r²SCAN molecular dynamics predicts that the recoil ejection of S from the surface of initially bare Cu(111), then modified (added S: 1.5 per nm²) (kick along the outward normal to the S atom, which has 3 S-Cu bonds to the surface and is outermost, 0.66 nm² cell at 0 K, one trajectory after a recoil of 5.005 eV) has a magnetisation integrated within the S's atomic spheres at t = 9.82 fs of 0.00 μ_B, a magnetisation integrated within the S's atomic spheres at t = 22.25 fs of 0.00 μ_B, a magnetisation integrated within the S's atomic spheres at t = 39.49 fs of 0.70 μ_B, a magnetisation integrated within the S's atomic spheres at t = 63.18 fs of 0.91 μ_B and a magnetisation integrated within the S's atomic spheres at t = 92.91 fs of 0.98 μ_B.
r²SCAN molecular dynamics predicts that one impact of a neutral 50 eV Ar atom on clean TiN(100) (incident along the normal, aimed at a point 0.1 Å from the highest Ti atom, on a line that passes 0.10 Å from Ti 0.2 Å below the top and 0.10 Å from N 2.2 Å below the top, slab at 0 K) (remark: not checked against measurements; one trajectory, not a mean) has a number of the slab's bonds left broken between the atoms that remain, after relaxing of 5 and a number of bonds created between the surviving slab atoms after relaxation of 3.